Simulation summary

We ran r²SCAN+rVV10 on ordered Hg0.4Cd0.4Zn0.2Se [I-4m2, no. 119] and found that its energy above hull is 23 meV/atom, its cohesive energy is 2.47 eV/atom, its density is 6.60 g/cm³ and its formation energy with spin-orbit coupling is -0.539 eV/atom. We ran r²SCAN+U on VNbO4 [P21/c, no. 14] and found that its magnetic moment is 0.00 μB per atom. When ordered ZnSe0.8S0.2 [R3m, no. 160] is calculated with r²SCAN, the specific heat at 300 K is 0.350 J/(g K). When TlYTe2 [R-3m] is calculated with r²SCAN and r²SCAN+rVV10, the electronic permittivity is 8.89, the ionic permittivity is 10.8, the refractive index is 2.98, the birefringence is 0.095, the reflectance below the gap is 0.248 and the electronic polarisability is 23.6 Å³ per formula unit. When ZrInCuSeS2 [Cmcm, no. 63] is calculated with r²SCAN + spin-orbit coupling (remark: The undoped crystal's own electrons and holes change the coefficient by 10 μV/K or more up to 10¹⁸ per cm³ at 600 K and up to 10¹⁹ at 900 K, and the second set's often at heavier doping and lower temperature too. Those values hang on the gap, and on giving electrons and holes the same relaxation time. r2SCAN usually makes a gap too narrow. HSE06 gives these bands a gap of 1.06 eV), the undoped conductivity over relaxation time (a, 300 K) is 2.5e-05 ×10¹⁸ per Ω m s, the undoped conductivity over relaxation time (a, 600 K) is 0.041 ×10¹⁸ per Ω m s, the undoped conductivity over relaxation time (a, 900 K) is 0.61 ×10¹⁸ per Ω m s, the undoped conductivity over relaxation time (b, 300 K) is 1.8e-06 ×10¹⁸ per Ω m s, the undoped conductivity over relaxation time (b, 600 K) is 0.0039 ×10¹⁸ per Ω m s and the undoped conductivity over relaxation time (b, 900 K) is 0.068 ×10¹⁸ per Ω m s. We ran r²SCAN+rVV10 and r²SCAN on AgC12N2H8Cl [C2] and found that its largest harvesting figure is 0.28 GPa. When conduction electrons in ordered Sn0.5Ge0.5Te [Pm, no. 6] is calculated with HSE06 + spin-orbit coupling, the highest power factor over relaxation time (with a coefficient of at least 100 microvolt per K, 300 K) is 2.0 ×10¹⁰ W/(m K² s) and the highest power factor over relaxation time (with a coefficient of at least 100 microvolt per K, 600 K) is 40 ×10¹⁰ W/(m K² s). When NbScO4 [C2/m, no. 12] is calculated with r²SCAN, the static dielectric constant is 21.5. When NiPt2Ge [Fmmm, no. 69] is calculated with HSE06 + spin-orbit coupling, the undoped Seebeck coefficient (c, 300 K) is 27 μV/K, the undoped Seebeck coefficient (c, 600 K) is 47 μV/K and the undoped Seebeck coefficient (c, 900 K) is 49 μV/K. When conduction electrons in TaSr3NaO6 [R-3c, no. 167] is calculated with HSE06 + spin-orbit coupling, the highest power factor over relaxation time (300 K) is 16 ×10¹⁰ W/(m K² s), the highest power factor over relaxation time (600 K) is 26 ×10¹⁰ W/(m K² s) and the highest power factor over relaxation time (900 K) is 28 ×10¹⁰ W/(m K² s). We ran HSE06 + spin-orbit coupling on hole carriers in C14H16N2O8Zn [P-1, no. 2] and found that its Seebeck coefficient at 300 K (doping 1e+18 per cm³) is 661 μV/K, its Seebeck coefficient at 300 K (doping 1e+19 per cm³) is 463 μV/K, its Seebeck coefficient at 300 K (doping 1e+20 per cm³) is 270 μV/K and its Seebeck coefficient at 300 K (doping 1e+21 per cm³) is 103 μV/K. We ran r²SCAN + spin-orbit coupling on hole carriers in UCs2O2Cl4 [C2/m, no. 12] (remark: The holes are so heavy that they may hop rather than move in bands, which the calculation assumes) and found that its Seebeck coefficient at 900 K (doping 1e+18 per cm³) is 830 μV/K, its Seebeck coefficient at 900 K (doping 1e+19 per cm³) is 632 μV/K, its Seebeck coefficient at 900 K (doping 1e+20 per cm³) is 433 μV/K and its Seebeck coefficient at 900 K (doping 1e+21 per cm³) is 233 μV/K. We ran r²SCAN on CaY4S7 [Cm] and found that its refractive indices for light polarised (at θ = 28° from z and φ = 0° from x) is 2.389, its refractive indices for light polarised (at θ = 62° from z and φ = 180° from x) is 2.460 and its refractive indices for light polarised (along b) is 2.508. We ran r²SCAN on ZnSiAsP [I212121, no. 24] and found that its energy above hull is 8 meV/atom, its cohesive energy is 3.43 eV/atom and its density is 4.11 g/cm³. We ran r²SCAN+rVV10 on monoclinic EuI2 (for T = 300 K) and found that its frequency below which heat is carried (50%) is 22 cm-1 and its frequency below which heat is carried (90%) is 77 cm-1. We ran r²SCAN on P2TeSe6 [R3, no. 146] and found that its powder d is 59.4 pm/V, its largest d with pump and harmonic polarised alike is 74.1 pm/V and its Miller ratio is 0.074 pm/V. We ran r²SCAN+rVV10 on VRbSe2 [Fddd, no. 70] and found that its mean on site force constant (Rb) is 22 N/m, its mean on site force constant (V) is 215 N/m and its mean on site force constant (Se) is 111 N/m. We ran PBEsol + spin-orbit coupling on AlGa2Ta [I-4m2, no. 119] and found that its highest phonon energy is 41 meV. We ran r²SCAN on ZrPb3F10 [Cmcm, no. 63] (remark: has imaginary modes; without LO-TO splitting) and found that its highest zone-center phonon is 548 cm⁻¹. When MgSiP2 [Pna21] (at 600 K) is calculated with r²SCAN, the frequency below which heat is carried (50%) is 65 cm-1 and the frequency below which heat is carried (90%) is 182 cm-1. When conduction electrons in Zn2BaO3 [Immm, no. 71] is calculated with r²SCAN + spin-orbit coupling, the Seebeck coefficient at 300 K (doping 1e+18 per cm³) is -350 μV/K, the Seebeck coefficient at 300 K (doping 1e+19 per cm³) is -166 μV/K and the Seebeck coefficient at 300 K (doping 1e+20 per cm³) is -47 μV/K. We ran r²SCAN on Cu2O [Fd-3m] and found that its electronic permittivity is 3.21, its ionic permittivity is 0.11, its refractive index is 1.79, its birefringence is 0.000, its reflectance below the gap is 0.081 and its electronic polarisability is 7.44 Å³ per formula unit. When Cu2O (Pn-3m) is measured, the electronic permittivity is 6.46. When Cu2O (cuprite, Pn-3m) is measured, the refractive index is 2.849 (red light). We ran r²SCAN on TiNaCsO3 [Cmcm, no. 63] and found that its static dielectric constant is 10.7. We ran HSE06 + spin-orbit coupling on conduction electrons in YP3O9 [Cc, no. 9] and found that its Seebeck coefficient at 900 K (doping 1e+18 per cm³) is -560 μV/K, its Seebeck coefficient at 900 K (doping 1e+19 per cm³) is -363 μV/K and its Seebeck coefficient at 900 K (doping 1e+20 per cm³) is -177 μV/K. We ran r²SCAN on CsCl-type IrSc and found that its plasma energy is 3.5 eV, its root mean square Fermi speed is 0.69 ×10⁶ m/s, its states of both spins at Fermi level is 0.17 per eV per atom, its electron phonon coupling lambda is 0.04, its transport electron phonon coupling is 0.04 and its phonon energy below which half of the transport coupling lies is 15 meV. We ran HSE06 + spin-orbit coupling on hole carriers in YLaO3 [Ibca, no. 73] (remark: The holes are so heavy that they may hop rather than move in bands, which the calculation assumes) and found that its Seebeck coefficient at 600 K (doping 1e+18 per cm³) is 801 μV/K, its Seebeck coefficient at 600 K (doping 1e+19 per cm³) is 602 μV/K, its Seebeck coefficient at 600 K (doping 1e+20 per cm³) is 404 μV/K and its Seebeck coefficient at 600 K (doping 1e+21 per cm³) is 209 μV/K. We ran r²SCAN+rVV10 on beta-TeO2 and found that its mean phonon frequency (Te) is 177 cm-1 and its mean phonon frequency (O) is 434 cm-1. We ran r²SCAN+U on Ti4SrO8 [P-1, no. 2] and found that its nearest neighbours (Ti–O) is 1.88 Å and its nearest neighbours (Sr–O) is 2.54 Å. When conduction electrons in Cu2La2O2SeS [P4mm, no. 99] is calculated with r²SCAN + spin-orbit coupling, the Seebeck coefficient at 600 K (doping 1e+18 per cm³) is -560 μV/K, the Seebeck coefficient at 600 K (doping 1e+19 per cm³) is -363 μV/K, the Seebeck coefficient at 600 K (doping 1e+20 per cm³) is -173 μV/K and the Seebeck coefficient at 600 K (doping 1e+21 per cm³) is -64 μV/K. We ran r²SCAN on SrCu2F8 [I422] and found that its energy above hull is 61 meV/atom, its cohesive energy is 3.81 eV/atom and its density is 3.80 g/cm³. We ran PBEsol + spin-orbit coupling on SrPtSi3 [I4mm] and found that its resistivity at 300 K (a) is 20 μΩ cm and its resistivity at 300 K (c) is 28 μΩ cm. We ran r²SCAN+rVV10 and r²SCAN on BiSrLi [Pnma, no. 62] and found that its strongest infrared line is 100 cm-1, its strongest infrared line's intensity is 125 km/mol, its total infrared intensity is 633 km/mol and its highest polar longitudinal frequency is 331 cm-1.